Calculated properties

Q: What does r2SCAN+rVV10 give for the barium silver titanium sulfide BaAg<sub>2</sub>TiS<sub>4</sub> (I222)?
A: The energy of formation is -1.3 eV per atom.

Task: estimate the r2SCAN result for the Ir-Zn-Al compound Ir<sub>32</sub>ZnAl<sub>31</sub> (Im-3m).
Answer: energy of formation -1.0 eV per atom

Task: estimate the r2SCAN result for the strontium aluminum arsenide Sr<sub>3</sub>Al<sub>2</sub>As<sub>4</sub> (C2/c).
Answer: density 4.22 g/cm³ and cohesive energy 3.84 eV/atom
As measured, Sr3Al2As4 (C2/c) has a density of 4.259 g/cm³ (monoclinic, 200 K, from X-ray cell).

Task: estimate the r2SCAN result for the cesium nickel nitride CsNi<sub>20</sub>N<sub>4</sub> (P4/mmm) (remark: the magnetic order is undecided).
Answer: net moment 0.3 μB per atom

Q: What does r2SCAN+rVV10 give for a neutral N monovacancy (V<sub>N</sub>) in iron aluminum nitride Fe<sub>2</sub>AlN<sub>3</sub> (P3m1) (in the nitrogen-rich limit)?
A: The defect formation energy is 2.3 eV.

Q: What does r2SCAN+rVV10 give for ZnSiSe<sub>2</sub> (Pnma)?
A: The net moment is 0.0 μB per atom.

Q: What does PET-MAD corrected by r2SCAN+U, by classical dynamics give for the magnesium thorium oxide Mg<sub>2</sub>ThO<sub>4</sub> (P4/nmm) (element: O, temperature: 1200, vacancies: 2)?
A: The log10 of O's tracer diffusion coefficient (or its upper limit) at 1200 K with 2% of its sites empty, in dynamics under a potential corrected by DFT is -7.34 cm²/s, the log ionic conductivity of O (or its upper limit) at 1200 K with 2% of its sites empty is -1.55 log₁₀ of S/cm and the activation energy of O's diffusion with 2% of its sites empty, in dynamics under a potential corrected by DFT is 0.86 eV.

Task: estimate the r2SCAN result for a neutral Ni monovacancy (v<sub>Ni</sub>) in V-Ni-Pt compound V<sub>2</sub>Ni<sub>2</sub>Pt (Immm) (in the nickel-rich limit).
Answer: defect formation energy 1.9 eV